trigonal CuInSSe [P3m1], Zr on the In site, 1 in 9
functional: SevenNet-0 (machine-learned potential)
substitution energy: -1.4 eV

gamma-GaSe [R3m], S substituting for Se (site 2 of 2), 1 in 14
functional: PET-OMAD-S+D3(BJ) (machine-learned potential)
substitution energy: -0.4 eV

monoclinic Sc₅AlN₆ [P2/m], C on the N site (site 2 of 4), 1 in 12
functional: DFT (PBEsol)
substitution energy: 4.2 eV

rhombohedral ScAlN₂ [R3̄m], Pb on the Sc site, under +2% of biaxial strain in the (0001) plane ({111} on the underlying cubic axes), 1 in 8
functional: PET-MAD-S 1.6 (machine-learned potential)
substitution energy: 7.6 eV

C54 titanium disilicide [Fddd], Ta on the Ti site, 1 in 12
functional: PET-OMAD-S (machine-learned potential)
substitution energy: 0.2 eV

PtSeTe [Cm], Br substituting for Se (site 2 of 3), 1 in 9
functional: DFT (PBEsol)
substitution energy: 0.5 eV

tetragonal PtPdSi₂ [P4mm], Al on the Si site (next to 4 Pd and 2 Pt), 1 in 16
functional: DFT (r2SCAN)
remark: doubtful: it includes the strain energy of another functional's geometry
substitution energy: -1.2 eV

tetragonal Ti₂NbN₃ [I4/mmm], W on the Nb site, 1 in 5
functional: DFT (LDA)
remark: doubtful: it includes the strain energy of another functional's geometry
substitution energy: 2.1 eV

hexagonal TaMoSe₄ [P6̄m2], Bi on the Mo site, 1 in 4
functional: optB88-vdW
remark: doubtful: it includes the strain energy of another functional's geometry
substitution energy: 4.2 eV

Mo2SeTe3 [P3m1], Sb substituting for Te (site 3 of 3), 1 in 12
functional: DFT (LDA)
remark: doubtful: it includes the strain energy of another functional's geometry
substitution energy: 1.0 eV

tetragonal LaCoCuSi₂ [I4̄m2], Ni on the Co site, 1 in 5
functional: DFT (LDA)
remark: doubtful: it includes the strain energy of another functional's geometry
substitution energy: -0.4 eV

Pt2Si [I4/mmm], Zn substituting for Si, 1 in 8
functional: DFT (PBE)
remark: doubtful: the cell's symmetry or starting geometry may have kept it from a lower structure
substitution energy: 0.9 eV

trigonal Si₆GeSn₅ [P3m1], Mg on the Sn site (site 5 of 5), 1 in 15
functional: PET-OMat-S (machine-learned potential)
substitution energy: 1.1 eV

rhombohedral Au₂CdHfSn₂ [R3m], Sb on the Sn site (10-fold site), 1 in 8
functional: PET-OMAD-S (machine-learned potential)
substitution energy: 0.4 eV

monoclinic Li₂MnO₃, N on the O site (site 2 of 2), 1 in 18
functional: DFT (PBEsol)
substitution energy: 4.2 eV

face-centered cubic platinum, substitutional Au, 1 in 27
functional: DFT (PBE)
substitution energy: 0.3 eV